Calculated properties

DFT (PBEsol) predicts that PbCo2CO in Fmmm has a net magnetic moment μ of 0.0 μB/atom.
DFT (PBE) predicts that ordered Sn0.5Si0.5C in P6_3mc has a length of lattice vector a of 3.346 Å, a lattice parameter c of 11.01 Å, a D_calc of 5.313 g/cc and an average nearest-neighbor distance of 1.963 Å.
r2SCAN meta-GGA gives ordered PtNiGe0.5Si1.5 in Pm (remark: doubtful: it includes the strain energy of another functional's geometry) a ΔHf of -0.5 eV per atom.
r2SCAN+rVV10 predicts that Ga5AlN6 in R3 has a hole eff. mass (directional harmonic avg.) of 0.497 m0.
MACE-MPA-0 (machine-learned potential) gives SnMoS2Se2 in Cm (remark: doubtful: it includes the strain energy of another functional's geometry) a ΔHf of -0.3 eV per atom.
WC predicts that Pd3Al in Pm-3m (with the lattice vectors of Ni3Al) has a DOS within ~0.2 eV of EF of 0.595 states/eV per atom and a mean magnitude of the group velocity on the Fermi surface of 4.547 10⁵ m/s.
SCAN gives In4AsN3 in P-43m (+1.5% uniaxial strain along [111]) a cell volume per atom of 18 Å^3/atom.
DFT (PBE) predicts that Ta2Nb2CuAgAl10 in I4/mmm ((001) biaxial strain, ε = +3%) (remark: doubtful: the average over energy may be far from the value at the Fermi level itself, and can even change the other way) has a DOS within ~0.4 eV of EF of 0.621 states/eV per atom.